First-principles data

RhCo (R-3m), (11-20) surface, 5.3 Å film by AM05 (remark: doubtful: it includes the strain energy of another functional's geometry) -> surface energy per unit area 2.82 J m⁻²
C40 TaSi$_{2}$ (No. 180) by PBEsol -> cell length a 4.765 Å, lattice parameter c 6.555 Å, ρ 9.165 g/cm³, average nearest-neighbor distance ⟨d$_{NN}$⟩ 2.566 Å, shortest nearest-neighbor distance 2.550 Å; vs experimental value: a = 4.773, c = 6.552 Å (CrSi2 type), density = 9.1 g/cm³ (ceramic, 298 K)
ZnSnAs2 (P3m1) by PET-MAD-S 1.6 (machine-learned potential) -> formation energy from the elements -0.21 eV atom⁻¹; vs experimental value: ZnSnAs2 (I-42d): formation enthalpy = -58.6 kJ/mol
(100)-oriented Ti$_{2}$IrNiSi$_{2}$ surface (No. 31), 5.6 Å film by r²SCAN -> average nearest-neighbor distance ⟨d$_{NN}$⟩ 2.380 Å, slab thickness between the outermost nuclei 4.208 Å, shortest nearest-neighbor distance 2.186 Å
HfGeO4 (Cmmm), (100) surface, 6.6 Å film by BLYP -> ionization potential 7.88 eV
MgAl$_{2}$S$_{2}$Se$_{2}$ (No. 109), neutral aluminum vacancy (V$_{\mathrm{Al}}$), 28-atom cell, from the pure elements by RPBE (remark: doubtful: it includes the strain energy of another functional's geometry) -> E$_{f}$ 4.98 eV
(110)-oriented KHg$_{2}$ surface (No. 74), 8.6 Å film by PBEsol (remark: doubtful) -> density of states within about 0.2 eV of the Fermi energy 0.384 states/eV per atom
Rb$_{2}$Pd$_{3}$Se$_{4}$ (No. 70), nickel substitutional on palladium (Ni$_{\mathrm{Pd}}$) (site 2 of 2), 1 in 12 by r²SCAN (remark: doubtful: the cell, or its vacuum, may be too small for this result) -> theoretical largest eigenvalue gap in the neighborhood of the Fermi level 0.965 eV, theoretical electronic gap between occupied and empty levels 0.965 eV
Ta$_{2}$Se$_{5}$ (No. 12) by LDA (remark: doubtful: it includes the strain energy of another functional's geometry) -> formation energy from the elements -0.62 eV atom⁻¹
(100)-oriented AlB$_{2}$N$_{3}$ surface (No. 119), 4.1 Å film by SevenNet-0 (machine-learned potential) -> surface energy per unit area 1.86 J m⁻²
(001)-oriented α-SrSi$_{2}$ surface, 6.5 Å film by r²SCAN -> work function Φ 3.40 eV
CeB$_{6}$ (No. 221) by PBE (remark: doubtful) -> density of states within about 0.2 eV of the Fermi energy 0.734 states/eV per atom, spin polarization near the Fermi level 62.70 %
Cs$_{2}$FCl (No. 166), neutral fluorine vacancy (V$_{\mathrm{F}}$), under -1.2% of biaxial strain in the (0001) plane (on the ordered crystal's own axes), 28-atom cell by PBEsol -> average outward breathing displacement of the defect's nearest neighbours 0.172 Å, greatest distance moved by any host atom 0.185 Å
NiCu2 (Immm) by PBE -> avg. Fermi velocity v$_{F}$ 4.807 10⁵ m/s
(100)-oriented Hg$_{3}$S$_{2}$Se surface (No. 119), 4.2 Å film by PBE (remark: doubtful: it includes the strain energy of another functional's geometry) -> surface energy per unit area 0.17 J m⁻²
B$_{3}$N$_{2}$P (No. 8), neutral phosphorus on the nitrogen site (P$_{\mathrm{N}}$) (site 4 of 4), 36-atom cell, from the pure elements by r²SCAN (remark: doubtful: it includes the strain energy of another functional's geometry) -> E$_{f}$ 3.26 eV
(10$\bar{1}$0)-oriented hcp Ni surface, 8.5 Å film by vdW-DF-cx (remark: doubtful: it includes the strain energy of another functional's geometry) -> surface energy per unit area 2.80 J m⁻²; vs experimental value: Ni (Fm-3m): mean surface energy = 2.385 J/m² (high temperature, printed temperature unit doubtful)
GeBiSbTe₄ (R3m), 2D sheet, 1-layer by rev-vdW-DF2 -> theoretical energy gap 0.35 eV; vs experimental value: bulk GeBiSbTe4 (trigonal, R-3m): band gap = 0.2 eV
InGa2ScN4 (P3m1) by r2SCAN+SOC (remark: doubtful: it includes the strain energy of another functional's geometry) -> formation energy from the elements -0.74 eV atom⁻¹
RbInTe2 (I4/mcm), (101) surface, 5.6 Å film by PBEsol -> surface energy per unit area 0.14 J m⁻²
AlBAs2 (R3m), (11-20) surface, 3.7 Å film by HSE06 -> theoretical energy gap 2.22 eV
HfSeTe (P3m1), sheet, 3 layers by PBE+D3(BJ) (remark: doubtful) -> work function Φ 4.85 eV
ordered Ga$_{0.2}$Al$_{0.8}$P (No. 160) by PBEsol+D3 -> theoretical energy gap 1.37 eV
VSe2 (P-3m1), sheet, 4 layers by LDA (VWN) (remark: not the ground state) -> magnetic moment 0.00 μ_B/atom